{"compound": "zinc-blende SZn", "system": "H–vacancy complex (H_i–V_S), charge +1, atom: Zn with 3 S at 2.25 Å, 2.9 Å from the defect", "method": "r2SCAN ΔSCF", "remark": "such values missed their lab check, which had only other elements", "Zn 2p core-electron binding energy shift (ΔCEBE) relative to the pristine lattice [eV]": 1.03, "initial-state component of the zinc 2p XPS chemical shift, referenced to the defect-free host [eV]": 1.01, "core-hole screening component of the zinc 2p XPS chemical shift vs. the defect-free crystal [eV]": 0.02}
{"compound": "zinc-blende GaAs", "space_group": "F-43m", "system": "Zn on Ga's site next to a vacancy of As, charge 0, atom: Zn with 3 As at 2.38 Å, part of the defect", "method": "HSE06 ΔSCF on r2SCAN geometries", "remark": "such values missed their lab check, which had only other elements; one k-point can split like atoms by about 0.3 eV", "ΔE_B(Zn 2p) relative to Zn_Ga (q = -1) [eV]": 0.81}
{"compound": "non-crystalline In-Zn oxide of metal composition In:Zn = 1:5", "system": "Zn atom (neighbours O at 1.94, 1.96 and 1.97 Å; H at 1.63 Å; nearest metal Zn at 2.73 Å; 1.63 Å from the defect) at interstitial H (charge -1; as H on metal; nearest metals Zn at 1.6 Å, Zn at 1.6 Å, Zn at 2.6 Å, Zn at 2.7 Å and Zn at 2.9 Å)", "method": "r2SCAN ΔSCF", "remark": "not checked against measurements; a learned potential made the glass; the structure isn't a minimum in HSE06; usually not the lowest form at this charge; includes a lasting rearrangement of the glass; without the cell's charged background, about 0.2 eV higher per unit of positive charge", "Zn 2p chemical shift in binding energy, referenced to the average of all Zn sites in the defect-free film [eV]": -0.03}
{"compound": "amorphous Ga-Zn oxide (Ga:Zn = 1:2)", "system": "Zn atom (neighbours O at 1.90, 1.99 and 2.00 Å; H at 1.68 Å; nearest metal Zn at 2.56 Å; 1.68 Å from the defect) at interstitial H (charge -1; as H on metal; nearest metals Zn at 1.7 Å, Zn at 1.7 Å, Zn at 2.6 Å, Ga at 2.7 Å and Zn at 2.7 Å)", "method": "r2SCAN ΔSCF", "remark": "not checked against measurements; a learned potential made the glass; usually not the lowest form at this charge; without the cell's charged background, about 0.2 eV higher per unit of positive charge", "Zn 2p chemical shift in binding energy, referenced to the average of all Zn sites in the defect-free film [eV]": 0.04}
{"compound": "amorphous Al2O3 film on amorphous In3GaZn2O8", "system": "Zn atom (bonded to 3 O at 1.88 to 1.92 Å; 5.3 Å from the defect's centre; 1.6 Å into the amorphous In3GaZn2O8 from the interface) at an In vacancy with added H (charge +1; spin moment 1 μB; 1.6 Å into the amorphous In3GaZn2O8 from the interface) in a stack", "method": "HSE06 ΔSCF", "remark": "atoms' shifts narrowly missed their lab check; one small model of the interface; the mean of any spin-split line; the passivant doesn't stay bonded at the defect", "Zn 2p core-level shift with respect to the mean binding energy in the interior of a-In3GaZn2O8 without the defect [eV]": 0.79}
{"compound": "non-crystalline Ga-Zn oxide of metal composition Ga:Zn = 1:5", "system": "Zn atom (neighbours O at 2.00 and 2.08 Å; H at 1.72 Å; nearest metal Zn at 2.65 Å; 1.62 Å from the defect) at an O vacancy holding one H (charge -1; as H on metal; the missing O was bonded to 4 Zn; nearest metals Zn at 1.6 Å, Zn at 1.8 Å, Zn at 1.8 Å, Zn at 2.5 Å and Zn at 3.4 Å)", "method": "LAK ΔSCF on r2SCAN geometries", "remark": "not checked against measurements; a learned potential made the glass; metals trap two of the electrons, and in HSE06 such forms are almost never as stable as charge +1; without the cell's charged background, about 0.2 eV higher per unit of positive charge", "Zn 2p chemical shift in binding energy, referenced to the average of all Zn sites in the defect-free film [eV]": 0.22}
{"compound": "amorphous oxide with a metal composition of In:Ga:Zn = 2:1:1", "system": "Zn atom (neighbours O at 1.94, 1.97, 2.01 and 2.17 Å; H at 1.85 Å; nearest metal Zn at 2.91 Å; 1.85 Å from the defect) at an O vacancy with one H 2.6 Å away (charge -1; as H on metal; the missing O was bonded to 1 In, 1 Ga and 2 Zn; the metals nearest to the vacant site are Ga at 1.6 Å, In at 1.7 Å, Zn at 2.2 Å, Zn at 2.3 Å and Zn at 3.6 Å)", "method": "HSE06 ΔSCF on r2SCAN geometries", "remark": "not checked against measurements; a learned potential made the glass; metals trap two of the electrons, and in HSE06 such forms are almost never as stable as charge +1; without the cell's charged background, about 0.2 eV higher per unit of positive charge", "Zn 2p chemical shift in binding energy, referenced to the average of all Zn sites in the defect-free film [eV]": -0.28}
{"compound": "amorphous oxide with a metal composition of In:Ga:Zn = 1:3:6", "system": "Zn atom (neighbours O at 1.96, 1.98, 2.07 and 2.24 Å; H at 1.68 Å; nearest metal Zn at 2.74 Å; 1.68 Å from the defect) at two interstitial H from a split H2 (charge 0; as one H on metal and a hydroxyl; the metals nearest to either H are Zn at 1.7 Å, Zn at 1.8 Å, Ga at 2.3 Å, Zn at 2.5 Å and In at 2.7 Å)", "method": "HSE06 ΔSCF on r2SCAN geometries", "remark": "not checked against measurements; a learned potential made the glass", "Zn 2p chemical shift in binding energy, referenced to the average of all Zn sites in the defect-free film [eV]": -0.12}
{"compound": "atomistic model 2 of the all-amorphous SiO2-on-InGaZnO4 stack", "system": "Zn atom (bonded to 3 O at 1.89 to 1.97 Å and 1 F at 2.14 Å; bonded to the added F; 4.2 Å into the amorphous InGaZnO4 from the interface) at an O vacancy with added F (charge +1; 3.5 Å into the amorphous InGaZnO4 from the interface) in a stack", "method": "PBEsol ΔSCF on HSE06 geometries", "remark": "atoms' shifts narrowly missed their lab check; one small model of the interface", "Zn 2p core-level shift with respect to the mean binding energy in the interior of a-InGaZnO4 without the defect [eV]": 0.83, "Zn 2p ΔBE (initial-state part, ref. mean BE inside a-InGaZnO4 without the defect) [eV]": 0.70, "core-hole relaxation contribution to the Zn 2p chemical shift vs. the defect-free a-InGaZnO4 interior average [eV]": 0.13}
{"compound": "amorphous InGaZnO4 (cooled at 3 K/ps)", "system": "Zn atom (with a share of the trapped electrons; neighbours O at 1.96, 2.21 and 2.31 Å; nearest metal Zn at 2.53 Å; 1.57 Å from the defect) at an O vacancy with one H 3.4 Å away (charge -1; as H on metal; the missing O was bonded to 2 Ga and 2 Zn; the metals nearest to the vacant site are Zn at 1.3 Å, Zn at 1.6 Å, Ga at 2.3 Å, In at 2.8 Å and Ga at 3.2 Å)", "method": "r2SCAN ΔSCF", "remark": "not checked against measurements; a learned potential made the glass; it may ionize in a larger cell; metals trap two of the electrons, and in HSE06 such forms are almost never as stable as charge +1; without the cell's charged background, about 0.2 eV higher per unit of positive charge", "Zn 2p chemical shift in binding energy, referenced to the average of all Zn sites in the defect-free film [eV]": -0.22}
{"compound": "amorphous oxide with a metal composition of In:Ga:Zn = 1:4:1", "system": "Zn atom (neighbours O at 1.88, 1.97, 1.98 and 2.10 Å; nearest metal Ga at 2.86 Å), defect-free, melt-quenched sample 3", "method": "r2SCAN ΔSCF", "remark": "not checked against measurements; a learned potential made the glass", "Zn 2p chemical shift in binding energy, referenced to the average of all Zn sites in the defect-free film [eV]": -0.10}
{"compound": "amorphous oxide with a metal composition of In:Ga:Zn = 1:1:2", "system": "Zn atom (neighbours O at 1.88, 1.89 and 1.95 Å; nearest metal Ga at 2.95 Å; 2.3 Å from the defect) at an O vacancy (charge +2; the missing O was bonded to 1 Ga and 3 Zn; nearest metals Zn at 2.2 Å, Zn at 2.3 Å, Zn at 2.3 Å, Ga at 2.7 Å and Zn at 3.2 Å)", "method": "LAK ΔSCF on r2SCAN geometries", "remark": "not checked against measurements; a learned potential made the glass; without the cell's charged background, about 0.2 eV higher per unit of positive charge", "Zn 2p chemical shift in binding energy, referenced to the average of all Zn sites in the defect-free film [eV]": 0.93}
{"compound": "non-crystalline In-Zn oxide of metal composition In:Zn = 2:1", "system": "random atom, free of defects", "method": "HSE06 ΔSCF on r2SCAN geometries", "remark": "not checked against measurements; a learned potential made the glass", "shift in Zn 2p core-electron binding energy (ΔCEBE) from the Zn average of the film without defects, maximum of 16 sites [eV]": 0.54, "1-standard-deviation spread of the Zn 2p XPS chemical shift over 16 sites [eV]": 0.30, "Zn 2p ⟨ΔE_b⟩ over the 13 sites with bonds to 4 O (zero at the mean Zn binding energy of the film without defects) [eV]": -0.02, "Zn 2p ⟨ΔE_b⟩ over the 3 sites with bonds to 5 O (zero at the mean Zn binding energy of the film without defects) [eV]": -0.17}
{"compound": "non-crystalline In-Zn oxide of metal composition In:Zn = 1:1", "system": "metal with a share of the trapped electrons at interstitial H (charge -1; with two electrons trapped on metals)", "method": "r2SCAN ΔSCF", "remark": "not checked against measurements; a learned potential made the glass; without the cell's charged background, about 0.2 eV higher per unit of positive charge; most sites may ionize in a larger cell; most sites include a lasting rearrangement of the glass; most sites are probably less stable than at charge +1", "Zn 2p ⟨ΔE_b⟩ over 13 Zn sites (zero at the mean Zn binding energy of the film without defects) [eV]": -0.04, "lowest Zn 2p binding energy shift among 13 Zn sites with respect to the Zn average in the defect-free film [eV]": -0.38, "Zn 2p chemical shift with respect to the average Zn 2p binding energy in the defect-free film, highest of 13 sites where that atom is zinc [eV]": 0.41}
{"compound": "non-crystalline In-Zn oxide of metal composition In:Zn = 1:2", "system": "Zn atom (neighbours O at 1.87, 1.90, 2.02 and 2.23 Å; nearest metal Zn at 2.86 Å; 2.55 Å from the defect) at an O vacancy (charge +2; the missing O was bonded to 1 In and 3 Zn; nearest metals Zn at 1.8 Å, In at 2.5 Å, Zn at 2.5 Å, Zn at 2.6 Å and In at 3.3 Å)", "method": "HSE06 ΔSCF on r2SCAN geometries", "remark": "not checked against measurements; a learned potential made the glass; includes a lasting rearrangement of the glass; without the cell's charged background, about 0.2 eV higher per unit of positive charge", "Zn 2p chemical shift in binding energy, referenced to the average of all Zn sites in the defect-free film [eV]": 0.36}
{"compound": "non-crystalline In-Zn oxide of metal composition In:Zn = 1:3", "system": "Zn atom (neighbours O at 2.01, 2.06, 2.10 and 2.25 Å; H at 1.63 Å; nearest metal Zn at 3.14 Å; 1.63 Å from the defect) at an O vacancy with one H 2.1 Å away (charge -1; as H on metal; the missing O was bonded to 2 In and 2 Zn; the metals nearest to the vacant site are Zn at 1.7 Å, In at 2.0 Å, Zn at 2.3 Å, In at 2.6 Å and Zn at 2.6 Å)", "method": "HSE06 ΔSCF on r2SCAN geometries", "remark": "not checked against measurements; a learned potential made the glass; it may ionize in a larger cell; metals trap two of the electrons, and in HSE06 such forms are almost never as stable as charge +1; without the cell's charged background, about 0.2 eV higher per unit of positive charge", "Zn 2p chemical shift in binding energy, referenced to the average of all Zn sites in the defect-free film [eV]": -0.24}
{"compound": "wurtzite AlN", "system": "Zn–Si complex (Zn_Al–Si_Al), charge 0, atom: Zn with 4 N at 2.00 to 2.08 Å, part of the defect", "method": "r2SCAN ΔSCF", "remark": "such values missed their lab check, which had only other elements", "ΔE_B(Zn 2p) relative to Zn_Al (q = -1) [eV]": 0.62, "initial-state Zn 2p binding-energy shift with respect to the Zn_Al defect with charge -1 [eV]": 0.61, "final-state contribution to the Zn 2p core-level shift relative to Zn on the Al site in charge state -1 [eV]": 0.01}
{"compound": "amorphous oxide with a metal composition of In:Ga:Zn = 5:1:6", "system": "Zn atom (with a share of the trapped electrons; neighbours O at 1.95, 1.96 and 2.05 Å; nearest metal Ga at 2.65 Å; 1.91 Å from the defect) at an O vacancy holding one H (charge -1; as H on metal; the missing O was bonded to 1 In, 1 Ga and 2 Zn; nearest metals Ga at 1.5 Å, Zn at 1.9 Å, In at 2.0 Å, Zn at 2.7 Å and Zn at 2.8 Å)", "method": "LAK ΔSCF on r2SCAN geometries", "remark": "not checked against measurements; a learned potential made the glass; it may ionize in a larger cell; metals trap two of the electrons, and in HSE06 such forms are almost never as stable as charge +1; without the cell's charged background, about 0.2 eV higher per unit of positive charge", "Zn 2p chemical shift in binding energy, referenced to the average of all Zn sites in the defect-free film [eV]": 0.25}
{"compound": "cuprite (Cu2O)", "system": "vacancy–Zn complex (V_Cu–Zn_Cu), charge 0, atom: Zn with 4 O at 2.02 Å, part of the defect", "method": "HSE06 ΔSCF on r2SCAN geometries", "remark": "such values missed their lab check, which had only other elements", "ΔE_B(Zn 2p) relative to Zn_Cu (q = +1) [eV]": -1.55}
{"compound": "amorphous oxide with a metal composition of In:Ga:Zn = 3:2:1", "system": "Zn atom (neighbours O at 1.93, 1.99, 2.01 and 2.06 Å; nearest metal Ga at 2.86 Å), defect-free, melt-quenched sample 4", "method": "LAK ΔSCF on r2SCAN geometries", "remark": "not checked against measurements; a learned potential made the glass", "Zn 2p chemical shift in binding energy, referenced to the average of all Zn sites in the defect-free film [eV]": 0.12}
{"compound": "amorphous Ga-Zn oxide (Ga:Zn = 2:1)", "system": "Zn atom (with a share of the trapped electrons; neighbours O at 1.90, 1.97 and 2.03 Å; nearest metal Ga at 2.46 Å; 1.51 Å from the defect) at an O vacancy (charge 0; the missing O was bonded to 2 Ga and 1 Zn; nearest metals Zn at 1.5 Å, Ga at 1.6 Å, Ga at 1.8 Å, Ga at 3.1 Å and Ga at 3.3 Å)", "method": "LAK ΔSCF on r2SCAN geometries", "remark": "not checked against measurements; a learned potential made the glass", "Zn 2p chemical shift in binding energy, referenced to the average of all Zn sites in the defect-free film [eV]": -0.01}
{"compound": "amorphous oxide with a metal composition of In:Ga:Zn = 2:1:3", "system": "Zn atom (with a share of the trapped electrons; neighbours O at 1.95, 2.02 and 2.03 Å; nearest metal Ga at 2.53 Å; 1.72 Å from the defect) at an O vacancy (charge 0; the missing O was bonded to 1 Ga and 3 Zn; nearest metals Ga at 1.6 Å, Zn at 1.7 Å, Zn at 1.9 Å, Zn at 2.4 Å and Zn at 3.4 Å)", "method": "LAK ΔSCF on r2SCAN geometries", "remark": "not checked against measurements; a learned potential made the glass", "Zn 2p chemical shift in binding energy, referenced to the average of all Zn sites in the defect-free film [eV]": -0.19}
{"compound": "non-crystalline In-Zn oxide of metal composition In:Zn = 5:1", "system": "Zn atom (neighbours O at 1.85, 1.91 and 1.94 Å; nearest metal Zn at 3.28 Å; 2.68 Å from the defect) at an O vacancy (charge +2; the missing O was bonded to 3 In and 1 Zn; nearest metals In at 2.2 Å, In at 2.3 Å, Zn at 2.7 Å, In at 2.7 Å and In at 3.4 Å)", "method": "LAK ΔSCF on r2SCAN geometries", "remark": "not checked against measurements; a learned potential made the glass; without the cell's charged background, about 0.2 eV higher per unit of positive charge", "Zn 2p chemical shift in binding energy, referenced to the average of all Zn sites in the defect-free film [eV]": 0.51}
{"compound": "amorphous Al2O3 on amorphous InGaZnO4", "system": "Zn atom (bonded to 4 O at 1.96 to 2.02 Å; 2.5 Å from the defect's centre; 3.9 Å into the amorphous InGaZnO4 from the interface) at an O vacancy with added H (charge +3; 1.6 Å into the amorphous InGaZnO4 from the interface) in a stack", "method": "PBEsol ΔSCF on HSE06 geometries", "remark": "atoms' shifts narrowly missed their lab check; one small model of the interface; includes a wider rearrangement of the stack; an unsure alignment; atoms move off their sites; the passivant doesn't stay bonded at the defect", "Zn 2p core-level shift with respect to the mean binding energy in the interior of a-InGaZnO4 without the defect [eV]": 1.02, "Zn 2p ΔBE (initial-state part, ref. mean BE inside a-InGaZnO4 without the defect) [eV]": 1.00, "core-hole relaxation contribution to the Zn 2p chemical shift vs. the defect-free a-InGaZnO4 interior average [eV]": 0.02}